{"formula": "MgNbCuNi", "sg": "F-43m", "case": "on the lattice of MgNbIrNi", "xc": "LAK", "electronic DOS in a window of about ±0.2 eV centered on the Fermi energy [states/eV per atom]": 0.488, "average Fermi velocity [10⁵ m/s]": 2.793, "maximum site-projected spin moment [μB]": 0.036}